[r2SCAN meta-GGA] amorphous 1:1:2 indium-gallium-zinc oxide, In atom (bonded to 5 O; 2.71 Å from the defect) at interstitial H (charge +1; as a hydroxyl; nearest metals In at 2.5 Å, Zn at 2.5 Å, In at 2.7 Å, In at 2.7 Å and Zn at 2.7 Å) (remark: such values missed their lab check, which had only other elements; a learned potential made the glass): quadrupole coupling C_Q of ¹¹⁵In = 191 MHz, field-gradient asymmetry η = 0.81
[transition-state theory on r²SCAN+rVV10] clean Cu(111), reaction HfCl4 → HfCl3* + Cl* at a full inhibitor layer of ethanol (bound by EtOH → C2H5O* + ½ H2; 4.7 per nm²), less one molecule per cell,, lateral cell area 1.48 nm², under 10 Pa of gas (remark: not checked against measurements; includes a rearrangement of the surface; the inhibitors move aside, over an unknown barrier; with estimated vibrations): Arrhenius activation energy of the reaction from the adsorbed state (250 °C) = 0.46 eV, log10 of the prefactor of the reaction from the adsorbed state in s⁻¹ (250 °C) = 13.1, log10 of the rate constant of the reaction from the adsorbed state in s⁻¹ (250 °C) = 8.7, log10 of the forward rate per site in s⁻¹, ignoring the reverse reaction (250 °C) = 4.1
[r²SCAN+rVV10] one Ti atom on free-standing monolayer 1H-MoSe2 with a vacancy of one Mo and all its six Se neighbours, at the transition state for passing through: distance from the sheet's mid-plane = 0.62 Å, Bader charge of Ti = 1.33 e, Hirshfeld moment of Ti = 0.26 μB, net spin moment = 2 μB, shortest Ti-Se distance = 2.47 Å, shortest Ti-Mo distance = 2.74 Å
[rev-vdW-DF2 with spin-orbit coupling] 2L BN (parallel, Ab/Bc), -2% in-plane biaxial strain, sites labeled bottom to top, uppercase for anions and lowercase for cations (remark: not checked against measurements): mean electrostatic potential at the upper layer's atoms minus the lower's = 117.5 mV
[HSE06-D3(BJ)] OH-terminated amorphous SiO2 (4.1 OH nm⁻²), band of the O-H stretch of hydrogen-bonded OH bonded to Si (the lower in wavenumber of 2 such; one mode per cell), cell area 1.5 nm² (remark: one small patch, and a learned potential made the glass): mean length of the stretching bonds = 0.975 Å
[r²SCAN-D4//ωB97X-D3(BJ)] dissociative electron capture by gaseous RuOCl to give RuCl⁻ and atomic oxygen (remark: not checked against measurements; a ground state's spin is unsure): thermochemical threshold energy at 0 K = 3.69 eV
[scalar-relativistic ωB97M-V] an isolated pair of neutral Si and Ag atoms, lowest electronic state found, head-on collision, by centre-of-mass energy (remark: not checked against measurements): distance of closest approach (at 1 eV) = 1.799 Å, distance of closest approach (at 3 eV) = 1.689 Å, distance of closest approach (at 10 eV) = 1.491 Å, distance of closest approach (at 30 eV) = 1.259 Å, distance of closest approach (at 100 eV) = 1.004 Å, distance of closest approach (at 300 eV) = 0.779 Å
[PBE0-D3(BJ)//ωB97X-D3(BJ)] gaseous AsCl2Br, name: bromodichloroarsine (remark: not checked against measurements): adiabatic ionization energy = 10.02 eV, vertical electron affinity = 0.43 eV, adiabatic electron affinity = 1.91 eV, anion vertical detachment energy = 3.82 eV
[LAK on r²SCAN geometries] Ga2O3 (amorphous), O atom (bonded to 4 Ga; 3.21 Å from the defect) at an O vacancy holding one H (charge +1; as H on metal; the missing O was bonded to 4 Ga; nearest metals Ga at 1.8 Å, Ga at 2.1 Å, Ga at 2.2 Å, Ga at 2.3 Å and Ga at 3.4 Å) (remark: such values missed their lab check; a learned potential made the glass): quadrupole coupling C_Q of ¹⁷O = -1.82 MHz
[PBE0-D3(BJ)/SMD//B3LYP-D4 with no outer waters and a literature proton hydration energy] aqueous deprotonation step [Zn(OH)3(H2O)]⁻ → [Zn(OH)4]²⁻ + H⁺ (remark: the same calculation in ωB97M-V/SMD missed its lab check; the method's mean absolute error on like measurements is 4.1 log units): pKa at 25 °C = 18.1
[r²SCAN with half a core hole] amorphous indium-zinc oxide (1:1 In:Zn), O atom (neighbours In at 2.12 Å (which has 6 O), In at 2.13 Å (6 O), In at 2.15 Å (6 O), In at 2.57 Å (5 O)), non-defective cell, melt-quench realization 2, spectrum broadened by 1 eV, photon energies calibrated using the experimental ZnO peak (remark: not checked against measurements; a learned potential made the glass): peak cross-section of the O K-edge absorption (1st of 2 peaks) = 0.97 Mb, peak cross-section of the O K-edge absorption (2nd of 2 peaks) = 1.12 Mb
[HSE06 (relaxed in HSE06)] oxygen vacancy in amorphous In–Ga–O (In:Ga = 1:1), realization no. 4 of the 180-atom cell (remark: a learned potential made the glass; not checked against measurements; corrected for the glass's own relaxation): long-range migration barrier from the deepest site (charge +2) = 1.68 eV
[r²SCAN+rVV10] freestanding ZrO2 membrane with (110) faces and 8 cation layers, derived from the monoclinic P21/c polymorph, 2-by-1 cell, both faces clean (remark: not checked against measurements; the k-mesh can miss a band edge): electron affinity (from the bulk band edge, mean of both faces) = 1.94 eV
[r²SCAN+rVV10] amorphous Si4O5N2, reaction Si-O + NH3 → Si-NH2 + H-O of one molecule with one Si-O bond, at one 1.62 Å bond picked as typical, with the attacked Si bonded to 3 O and 1 N, and the leaving O to 2 Si at an angle of 124° to the bond, at the transition state (remark: a learned potential made the glass; the attacked bond doesn't fully break): imaginary wavenumber with the rest of the glass held still = 132 cm-1, distance from the attacked Si to the leaving O = 1.84 Å, distance from the attacked Si to the molecule's N = 1.79 Å, distance from the molecule's N to the transferred H = 1.99 Å, distance from the leaving O to the transferred H = 0.98 Å
[HSE06 hybrid DFT] regular O atom near the interface of an amorphous Al2O3 film on a bixbyite In2O3(001) surface, 1.1 Å into the amorphous Al2O3 from interface 2, total charge +1, reaction: O-H → H on another O, sought towards the channel's middle (remark: one path at one site in one model; not checked against measurements): forward barrier = 0.25 eV, reverse barrier = 0.38 eV, reaction energy (final less initial state) = -0.13 eV
[HSE06 ΔSCF on r²SCAN+rVV10 geometries] hydroxylated w-ZnO(0001) with a bridging OH coverage of 5.6 nm⁻², surface Zn atom (bonded to 4 O; 1.3 Å below the adsorbate-free surface's top heavy atom; one of 2 alike) beside reacted EtOH (split into C2H5O (on Zn) and H (on O)), surface coverage 0.92 nm⁻² (remark: the slab has an unscreened polarization field; the slab's own field lowers the top's lines by roughly 0.2 eV against the substrate's; other products may be lower): core-level Zn 2p3/2 binding-energy shift (relative to the substrate's own line) = 0.71 eV
[HSE06 on r²SCAN geometries] amorphous In-Ga-Zn oxide (In:Ga:Zn = 4:1:1), O atom (bonded to 3 In and 1 Zn; 3.45 Å from the defect) at interstitial H (charge +1; as a hydroxyl; nearest metals Zn at 2.2 Å, Zn at 2.3 Å, In at 2.7 Å, In at 2.7 Å and In at 2.8 Å) (remark: such values missed their lab check; a learned potential made the glass; includes a lasting rearrangement of the glass): quadrupole coupling C_Q of ¹⁷O = 1.85 MHz
[r²SCAN+rVV10 with PBEsol's Born charges and ε∞] superlattice of alternating (001) layers of perovskite SrTiO3 and BaTiO3, 1 and 1 cation planes in turn, stress-free, space group Cm, pseudocubic axes a ≤ b, single domain at 0 K and fixed strain (remark: this method missed its lab check; seems to include a switch that may be irreversible; the cell is polar, so this may be a frozen ferroelectric's response; omits the quantum motion that keeps real SrTiO3 non-polar): permittivity between fields of ±1 MV/cm (normal to the layers) = 265, polarization induced by 1 MV/cm (normal to the layers, in the stiffer sense) = 6.29 μC/cm², energy density stored at 1 MV/cm (normal to the layers, in the stiffer sense) = 2.80 J/cm³, polarization induced by 1 MV/cm (normal to the layers, in the softer sense) = 40.38 μC/cm², energy density stored at 1 MV/cm (normal to the layers, in the softer sense) = 3.63 J/cm³
[HSE06 ΔSCF] Al2O3 on Al0.25Ga0.75N(0001), N atom (bonded to 1 Al at 1.91 Å and 3 Ga at 1.95 to 2.11 Å; 3.1 Å from the defect's centre; 6.2 Å into the Al0.25Ga0.75N from the interface at the N face (000-1) of Al0.25Ga0.75N) at an N vacancy (charge -1; 6.1 Å into the Al0.25Ga0.75N from the interface at the N face (000-1) of Al0.25Ga0.75N) in a stack (remark: atoms' shifts narrowly missed their lab check; one small model of the interface; the glass has partly ordered): core-level N 1s binding-energy shift (relative to the same atom without the defect) = -0.46 eV
[ωB97M-V//ωB97X-D3(BJ)] gaseous TeOBr, name: bromooxotellurium: Te 5p share of the orbital emptied by vertical ionization = 58 %, O 2p share of the orbital emptied by vertical ionization = 30 %, Br 4p share of the orbital emptied by vertical ionization = 10 %, root-mean-square radius of the orbital emptied by vertical ionization = 1.8 Å
[DFT (PBEsol)] rutile TiO2 with 2 In for Ti and 1 W for Ti in 8 formula units, lowest arrangement found, stress-free, space group Imm2 (remark: not checked against measurements): lowest zone-center optical phonon (24-atom cell, no LO-TO splitting) = 45 cm-1, highest zone-center optical phonon (24-atom cell, no LO-TO splitting) = 876 cm-1
[r²SCAN on r²SCAN+rVV10 geometries] Ru(0001), with a quarter layer of O in hcp hollows (2×2), surface Ru atom (bonded to 9 Ru, and to Cl of the adsorbate; 1.2 Å below the adsorbate-free surface's top heavy atom; one of 3 alike) beside reacted InCl3 (split into In (on Ru) and 3 × Cl (on Ru)), coverage 0.99 per nm² (remark: other products may be lower): Bader charge of Ru (ground state) = 0.16 e, Bader charge of Ru (with the core hole, counting its charge) = -0.15 e
[transition-state theory on r²SCAN+rVV10] amorphous Si3N4 with 4.3 NH2 and 4.3 NH per nm², reaction Mo(CO)6 → Mo(CO)5* + CO, 1.16 nm² cell, gas at 10 Pa (remark: this method missed its lab check on sticking probabilities; its edge-sharing tetrahedra may be unusually reactive; one patch of a glass that a learned potential made; the slab has a lower form): log10 of the net rate per site in s⁻¹, ignoring competing reactions (150 °C) = -7.6, log10 of the net rate per site in s⁻¹, ignoring competing reactions (250 °C) = -6.2, log10 of the net rate per site in s⁻¹, ignoring competing reactions (350 °C) = -5.2, log10 of the net rate per site in s⁻¹, ignoring competing reactions (450 °C) = -4.5
[r²SCAN-D4//ωB97X-D3(BJ)] gas-phase dissociative ionization e⁻ + AlHEt2 → AlEt2⁺ + H + 2 e⁻ (remark: not checked against measurements): thermochemical threshold energy at 0 K = 9.58 eV